Calculated properties

Compound; System; Theory; Remark; Result
silicon-rich a-SiN:H ([H] = 13 at.%, cell composition Si52N56H16); reaction Si-Si + H2 → Si-H + H-Si of one molecule with one Si-Si bond, at one 2.37 Å bond picked for a low product, with the attacked Si bonded to 3 N and 1 Si, and the leaving Si to 3 N and 1 Si at angles of 98°, 98° and 117° to the bond, at the transition state; r2SCAN+rVV10; "the glass is a bond-switching model; the highest of 2 saddles"; "Bader charge on the attacked Si atom 2.45 e; net Bader charge on the departing Si 2.09 e; AIM charge on the attacking hydrogen atom from the reactant molecule -0.10 e; transferred-H Bader charge -0.01 e"
fluorosilicate glass (SiOF) with 7% F (modelled as Si36F8O68); reaction Si-O + H2S → Si-SH + H-O of one molecule with one Si-O bond, at one 1.63 Å bond picked for a low transition state, with the attacked Si bonded to 4 O, and the leaving O to 2 Si at an angle of 132° to the bond, at the transition state; r2SCAN+rVV10; "the glass is a bond-switching model; the highest of 2 saddles"; "Bader charge on the attacked Si atom 3.10 e; net Bader charge on the departing O -1.49 e; Bader charge q of the S from the incoming molecule -0.60 e; transferred-H Bader charge 0.69 e"
amorphous silicon oxycarbide with 9% C and no H (modelled as Si42C10O64); reaction Si-C + CH3OH → Si-OCH3 + H-C of one molecule with one Si-C bond, at one 1.92 Å bond picked as typical, with the attacked Si bonded to 2 O and 2 C, and the leaving C to 4 Si at angles of 100°, 110° and 113° to the bond, at the transition state; r2SCAN+rVV10; the glass is a bond-switching model; "Bader charge on the attacked Si atom 3.03 e; net Bader charge on the departing C -2.35 e; Bader charge q of the O from the incoming molecule -1.34 e; transferred-H Bader charge 0.37 e"
Si28B24N54C8H10 model of amorphous SiBCN with 8 at.% hydrogen; reaction Si-N + CH3OH → Si-OCH3 + H-N of one molecule with one Si-N bond, in the reaction product formed at one typical 1.79 Å bond, where the attacked Si had 4 N ligands and the departing N bound 3 Si at 114° and 132° to that bond; r2SCAN+rVV10; "the glass is a bond-switching model; other bonds change too; the attacked bond doesn't fully break"; "Bader charge on the attacked Si atom 3.08 e; net Bader charge on the departing N -2.01 e; Bader charge q of the O from the incoming molecule -1.44 e; transferred-H Bader charge 0.45 e"
hydrogenated amorphous silicon carbide (a-SiC:H, 42 at.% H, Si40C44H60 cell); reaction Si-C + HCl → Si-Cl + H-C of one molecule with one Si-C bond, at one 1.9 Å bond picked for a low transition state, with the attacked Si bonded to 4 C, and the leaving C to 4 Si at angles of 84°, 104° and 136° to the bond, with the molecule beside it, before it reacts; r2SCAN+rVV10; the glass is a bond-switching model; "Bader charge on the attacked Si atom 2.78 e; net Bader charge on the departing C -2.71 e; Bader charge q of the Cl from the incoming molecule -0.45 e; transferred-H Bader charge 0.35 e"
H12Si108 model of a-Si:H with 10% H; reaction Si-Si + HBr → Si-Br + H-Si of one molecule with one Si-Si bond, at one 2.33 Å bond picked for a low transition state, with the attacked Si bonded to 4 Si, and the leaving Si to 4 Si at angles of 89°, 111° and 134° to the bond, at the transition state; r2SCAN+rVV10; "a learned potential made the glass; other bonds change too; the attacked bond doesn't fully break"; "Bader charge on the attacked Si atom 0.22 e; net Bader charge on the departing Si 0.25 e; Bader charge q of the Br from the incoming molecule -0.56 e; transferred-H Bader charge -0.57 e"
glassy Hf2Si2O5N2; reaction Si-N + HCl → Si-Cl + H-N of one molecule with one Si-N bond, at the TS of a bond of 1.72 Å taken as typical, attacked Si having 2 O and 2 N neighbours, leaving N having 3 Si neighbours at 109° and 128° from the bond; r2SCAN+rVV10; "a learned potential made the glass; other bonds change too; the attacked bond doesn't fully break"; "Bader charge on the attacked Si atom 3.15 e; net Bader charge on the departing N -2.19 e; Bader charge q of the Cl from the incoming molecule -0.52 e; transferred-H Bader charge 0.38 e"